DFT-r2SCAN predicts that SnPt2Ca2 (Immm) has an energy width ΔE of the hyperbolic window of 0.10 eV and a mean imaginary part of the interband dielectric function from 800 to 2500 nm of 23.